First-principles data

According to r²SCAN+rVV10//rev-vdW-DF2, the reaction Rh(CH2CHCH2)(CO)2* → Rh(CH2CHCH)(CO)2* + H* on Rh(211) precovered with 1.9 CH2CHCH2 per nm² (1.07 nm² cell) (remark: the same calculation in rev-vdW-DF2 missed its lab check on clean surfaces' barriers; the layer rearranges into a higher form than its reference, and a lower one may exist; the slab's lower magnetic state isn't used) has an activation energy (Ea) relative to the adsorbed reactant state of 0.26 eV.